DFT results

At the DFT-PBEsol level, a Zr atom occupying a Ti lattice site (Zr_Ti) (next to 4 Co, 6 Ti and 4 W) in Co3WTi4 (No. 123) (1/16 substitution) shows a ΔE_sub of 0.6 eV.